Simulation summary

crystal; symmetry; measured; theory; result
Li3LaBi2; P-3m1; -; r²SCAN+rVV10; "ρ 6.60 g/cm³; energy relative to competing phases -32 meV per atom; E_coh per atom 3.24 eV per atom"
ordered Hf0.25Zr0.75N; R-3m; -; r²SCAN; "ρ 8.83 g/cm³; energy relative to competing phases 33 meV per atom; E_coh per atom 7.25 eV per atom; Fermi-level density of states 0.30 per eV per atom"
CaHf3N4; Cmmm; -; r²SCAN; "ρ 10.87 g/cm³; energy relative to competing phases 25 meV per atom; E_coh per atom 6.94 eV per atom; Fermi-level density of states 0.20 per eV per atom"
NiAs-type IrSn; -; -; r²SCAN+rVV10; "ρ 13.40 g/cm³; energy relative to competing phases -9 meV per atom; E_coh per atom 5.73 eV per atom; Fermi-level density of states 0.37 per eV per atom"
La2Cu2Al; Immm; -; r²SCAN; "ρ 6.38 g/cm³; energy relative to competing phases 9 meV per atom; E_coh per atom 4.14 eV per atom; Fermi-level density of states 1.00 per eV per atom"
spinel LiCrGeO4; Imma; LiCrGeO4 (spinel, Fd-3m): density 4.72 g/cm³ (X-ray density); r²SCAN; "ρ 4.70 g/cm³; energy relative to competing phases -30 meV per atom; E_coh per atom 5.10 eV per atom"
rubidium stannate; Cmcm; -; r²SCAN+rVV10; "ρ 4.98 g/cm³; energy relative to competing phases -43 meV per atom; E_coh per atom 4.10 eV per atom"
CaMnGe; P4/nmm; -; r²SCAN; "ρ 4.34 g/cm³; energy relative to competing phases -94 meV per atom; E_coh per atom 3.69 eV per atom"
Cu2MgGeTe4; I-42m; -; r²SCAN; "ρ 5.36 g/cm³; energy relative to competing phases 28 meV per atom; E_coh per atom 3.14 eV per atom"
ordered PbSe0.75S0.25; P4/mmm; -; r²SCAN+rVV10; "ρ 8.06 g/cm³; energy relative to competing phases 7 meV per atom; E_coh per atom 3.61 eV per atom"
Tm3CrO6; R-3; -; r²SCAN; "ρ 8.50 g/cm³; energy relative to competing phases 18 meV per atom"
Fe5Sn; P-3m1; -; r²SCAN; "ρ 8.38 g/cm³; energy relative to competing phases 49 meV per atom; E_coh per atom 4.38 eV per atom; Fermi-level density of states 0.56 per eV per atom"